Calculated properties

PBEsol + non-self-consistent spin-orbit coupling on rescaled r²SCAN geometries predicts that a free-standing [111] nanowire (d = 0.98 nm) of Ta (Im-3m, #229) (12-atom repeat unit, axial transport at 300 K) (remark: not checked against measurements; functionals differ widely on its moments) has a ballistic conductance at -0.2 eV relative to the Fermi level of 7.70 G₀, a ballistic conductance at -0.1 eV relative to the Fermi level of 9.73 G₀, a ballistic conductance at +0.1 eV relative to the Fermi level of 10.1 G₀ and a ballistic conductance at +0.2 eV relative to the Fermi level of 8.50 G₀.
r²SCAN predicts that cubic NaCl-structured Al0.75Sc0.25N with anion-site O (12.5% of anion sites) compensated by cation-site vacancies (4.17% of cation sites) (fully relaxed Al34Sc12N42O6 supercell, one special quasi-random structure) (remark: the same calculation in r2SCAN+rVV10 missed its lab check) has an energy difference from the wurtzite phase, E − E_wurtzite of 177.0 meV per formula unit.
ωB97M-V//ωB97X-D3(BJ) predicts that the gas-phase protolysis MoOF4 + HI → MoOF3I + HF has a κ_Eck at 100 °C for the highest-lying TS of 1.4, a κ_Eck at 200 °C for the highest-lying TS of 1.2, a κ_Eck at 300 °C for the highest-lying TS of 1.2 and a κ_Eck at 400 °C for the highest-lying TS of 1.1.
rev-vdW-DF2//r²SCAN+rVV10 predicts that ZnMe2 adsorbed on bare α-Al2O3(0001) (not dissociated, surface concentration 0.73E14 cm-2) (remark: not checked against measurements; at best metastable, as a reacted form is lower in r2SCAN+rVV10) has an adsorption energy (negative if bound) of -0.66 eV.
PBEsol ΔSCF on r²SCAN geometries gives the tellurium–nitrogen complex (Te_{Si}–N_{i}) in Si (charge +1, atom: Si with 3 Si at 2.34 to 2.36 Å and 1 Te at 2.60 Å, 2.6 Å from the defect) (remark: such values missed their lab check; one k-point can split like atoms by about 0.3 eV; the frozen core may make Si's shifts 10 to 20% too large) a Si 2p core-level binding energy shift from the defect-free crystal of 0.80 eV.
transition-state theory on HSE06-D3(BJ)//r²SCAN+rVV10 predicts that the reaction [C6H6N]* + Ru(tmm)(CO)3 → [C6H6N]Ru(tmm)(CO)2* + CO (Ru(tmm)(CO)3 = tricarbonyl(trimethylenemethane)ruthenium) at a full inhibitor layer of aniline (bound by aniline + OH* → C6H6N* + H2O; 2.7 per nm²) on a-TiO2 (4.1 OH/nm²) (1.46 nm² supercell, gas pressure 10 Pa) (remark: not checked against measurements; an unconfirmed saddle; one patch of a glass that a learned potential made; the separated products may be too high; with estimated vibrations) has a log10 of the net turnover frequency in s⁻¹ at 150 °C, neglecting competing reactions of -13.6, a log10 of the net turnover frequency in s⁻¹ at 250 °C, neglecting competing reactions of -11.3 and a log10 of the net turnover frequency in s⁻¹ at 350 °C, neglecting competing reactions of -9.6.
r²SCAN with HSE06 band edges predicts that potassium at an interstitial site (K_{i}) in β-Ga2O3 (remark: a lower state may be missing) has a maximum stable charge state, q_max of 1 e and a minimum stable charge q_min of 0.00 e.
TASK gives a stack of Al2O3 on In-terminated InAs(001) (interface 2, the lower cation-terminated (001) face of InAs against Al2O3) (remark: one small model of the interface; the same calculation in HSE06 missed its lab check) a VBO, InAs relative to a-Al2O3, Ev(InAs) − Ev(a-Al2O3) of 1.36 eV and a conduction band offset (CBO) of amorphous Al2O3 relative to InAs, positive if the amorphous Al2O3 CBM is higher of 4.18 eV.
HSE06 predicts that an O vacancy near the interface of amorphous Al2O3 on amorphous InGaZnO4 (3.1 Å into the amorphous Al2O3 from interface 2, at a site bonded to 3 Al) (remark: one site in one model; one charge is only metastable; not converged with the cell's size; a lower structure may be missing; this method missed its lab check) has a defect level (+2/0) above EV of a-Al2O3 of 3.63 eV and an energy from the +2/0 transition level up to the amorphous Al2O3 CBM of 1.81 eV.
CCSD(T)//ωB97X-D3(BJ) gives the gas-phase dissociation InMeBr2 → InMeBr + Br (remark: not checked against measurements) an energy required to break the bond at T = 0 K of 3.42 eV.
r²SCAN gives BaAlGe (P-6m2, #187) (r2SCAN-relaxed structure) (remark: the lattice has imaginary phonons at 295 K in one or more functionals) a ⟨vF⟩ of 5.34 ×10⁵ m/s.
r²SCAN gives an O atom (bonded to 1 In and 2 Ga; 3.14 Å from the defect) at an O vacancy (charge +2; the missing O was bonded to 3 In and 1 Ga; nearest metals In at 2.2 Å, Ga at 2.4 Å, In at 2.4 Å, In at 2.6 Å and Ga at 3.4 Å) in InGaZnO4 in the amorphous phase (remark: not checked against measurements; a learned potential made the glass; without the cell's charged background, about 0.2 eV higher per unit of positive charge; with the core hole its sign may differ) an initial-state contribution to the O 1s binding energy shift from the average over O atoms in the defect-free film of 0.42 eV and an initial-state ΔBE(O 1s) vs. the same atom without the defect of 0.17 eV.
r²SCAN+rVV10 gives tricarbonyl(trimethylenemethane)ruthenium adsorbed on a full inhibitor layer of acetylacetone (enol) (bound by Hacac + OH* → C5H7O2* + H2O; 3.3 per nm²), less one molecule per cell, on a-HfO2 (6.7 OH/nm²) (A = 1.19 nm² per cell) (remark: not checked against measurements; one patch of a glass that a learned potential made) a molecular adsorption energy (negative if bound) of -0.52 eV.
r²SCAN gives a cobalt-for-carbon substitution (Co_{C}) in β-SiC a number of unpaired electrons in the +2 charge state of 1, a number of unpaired electrons in the +1 charge state of 0.0, a number of unpaired electrons in the 0 charge state of 1 and a Co local moment for q = +2 (PAW sphere) of 0.88 Bohr magnetons.
r²SCAN gives a substrate-free layer, 0.44 nm thick, parallel to the (111) plane of Rh (Fm-3m, #225) (2-atomic-layer film with current flowing along [1-21] at 300 K) (remark: not checked against measurements; the relaxation wasn't fully converged; magnetic here, unlike the bulk, perhaps spuriously; its moments are unsure; another spin state competes) a ballistic Landauer conductance per unit width at μ − EF = -0.2 eV of 11.4 G₀/nm, a ballistic Landauer conductance per unit width at μ − EF = -0.1 eV of 11.5 G₀/nm, a ballistic Landauer conductance per unit width at μ − EF = +0.1 eV of 10.4 G₀/nm and a ballistic Landauer conductance per unit width at μ − EF = +0.2 eV of 11.0 G₀/nm.
CCSD(T)//ωB97X-D3(BJ) gives the gas-phase dissociative ionization e⁻ + Sn(vinyl)2 → Sn(vinyl)⁺ + C2H3 + 2 e⁻ (remark: not checked against measurements) a thermochemical threshold Eth(0 K) of 9.55 eV.
B2GP-PLYP-D3(BJ)//ωB97X-D3(BJ) predicts that the gas-phase ion-pair formation e⁻ + ZnMe(CH2tBu) → ZnMe⁻ + CH2tBu⁺ (rearranged) + e⁻ (remark: not checked against measurements) has a thermochemical threshold Eth(0 K) of 8.67 eV.
r²SCAN gives a Ga atom (bonded to 6 O at 1.87 to 2.05 Å) in amorphous In-Ga-Zn oxide (In:Ga:Zn = 2:2:1) (defect-free, quenched sample 5) (remark: such values missed their lab check; a learned potential made the glass) a ⁷¹Ga quadrupole coupling constant (C_Q) of -17.6 MHz and an electric field gradient asymmetry parameter of 0.22.
r²SCAN ΔSCF on HSE06 geometries predicts that the mean line of the regular O atoms inside the amorphous SiO2 in a stack of amorphous SiO2 on rutile SnO2(101) (remark: one small model of the interface; includes this model's interface dipole) has a core-level O 1s binding-energy shift (relative to the mean line inside the rutile SnO2) of 1.10 eV.
transition-state theory with Eckart tunneling on r²SCAN-D4//ωB97X-D3(BJ) gives the gas-phase reaction HfI4 + cyclo[NHSiH2NHSiH2] → Hf(cyclo[NSiH2NHSiH2])I3 + HI (second reactant: a molecular model of a silazane ring of two Si; surface modeled: silicon nitride) (remark: not checked against measurements; a structure keeps a stray imaginary mode) a log10(k∞/cm³ molecule⁻¹ s⁻¹) at 100 °C of -20.4, a log10(k∞/cm³ molecule⁻¹ s⁻¹) at 200 °C of -19.2, a log10(k∞/cm³ molecule⁻¹ s⁻¹) at 300 °C of -18.3 and a log10(k∞/cm³ molecule⁻¹ s⁻¹) at 400 °C of -17.8.
r²SCAN gives a Si dangling bond (backed by two O and one Si) near the interface of SiO2 on Si(001) (model 2) (0.9 Å into the amorphous SiO2 from interface 1, total charge 0, reaction: Si• + HCl → Si-Cl + H) (remark: one path at one site in one model; a route with other bond changes is lower; not checked against measurements) a forward reaction barrier of 0.63 eV and a barrier height for the reverse reaction of 0.40 eV.
PBE0-D3(BJ)//ωB97X-D3(BJ) predicts that the B(NH2)2 + Cl channel of gas-phase BCl(NH2)2 dissociation (remark: not checked against measurements) has an energy required to break the bond at T = 0 K of 5.22 eV.
ωB97M-V//PBE0-D3(BJ) predicts that the gas-phase reaction [BeBr2]2 → 2 BeBr2 (remark: not checked against measurements) has a dissociation enthalpy (T = 298 K) of 98.0 kJ/mol, a ΔGr at 298 K and 1 bar of 55 kJ/mol, a ΔGr at 500 K and 1 bar of 23 kJ/mol and a ΔGr at 700 K and 1 bar of -8 kJ/mol.
HSE06 on r²SCAN+rVV10 geometries gives a free-standing (001) slab of monoclinic (P21/c) ZrO2 with 6 cation layers (adsorbate density 1 HF/27 Å² on each face) (remark: not checked against measurements; sensitive to the arrangement of H) an absolute vacuum-level difference between the two surfaces of 0.00 eV and an ionization energy shift with respect to the bare film (referenced to the bulk band edge, average of both faces) of 0.22 eV.